DFT results

When triclinic Ti2TaNbO8 (P1) (double counting: following, bands: r2scan, kelvin: 600, wavelength: 633) is calculated with r2SCAN+DMFT at 600 K with no U on the anions, paramagnetic, at long wavelengths, the long-wave refractive index by DMFT is 2.55.

When monoclinic MnPdO4 (P2/c) (double counting: following, bands: pbesol, kelvin: 600, wavelength: 633) is calculated with PBEsol+DMFT at 600 K with no U on the anions, paramagnetic, at long wavelengths, the long-wave refractive index by DMFT is 4.04.

When monoclinic TiVO4 (Pc) (double counting: following, bands: r2scan, kelvin: 600, wavelength: 633) is calculated with r2SCAN+DMFT at 600 K with no U on the anions, paramagnetic, at long wavelengths, the long-wave refractive index by DMFT is 2.92.

We ran PBEsol+DMFT at 600 K with no U on the anions, paramagnetic, at long wavelengths on 3R-cuprous ferrite (double counting: following, bands: pbesol, kelvin: 600, wavelength: 633) and found that its long-wave refractive index by DMFT is 2.37.

We ran PBEsol+DMFT at 600 K with no U on the anions, paramagnetic, at long wavelengths on MnFe2O5 (C2/c) (double counting: following, bands: pbesol, kelvin: 600, wavelength: 633) and found that its long-wave refractive index by DMFT is 2.50.

We ran PBEsol+DMFT at 600 K with U = 5 eV and no U on the anions, paramagnetic, at long wavelengths on rhombohedral FeAuO2 (R-3m) (u: 5.0, double counting: following, bands: pbesol, kelvin: 600, wavelength: 633) and found that its long-wave refractive index by DMFT is 2.96.

When PbFe2O4 (Pnma) (double counting: following, bands: pbesol, kelvin: 600, wavelength: 633) is calculated with PBEsol+DMFT at 600 K with no U on the anions, paramagnetic, at long wavelengths, the long-wave refractive index by DMFT is 2.45.

When Ta2V4O9 (P-3c1) (double counting: following, bands: r2scan, kelvin: 600, wavelength: 633) is calculated with r2SCAN+DMFT at 600 K with no U on the anions, paramagnetic, at long wavelengths, the long-wave refractive index by DMFT is 2.27.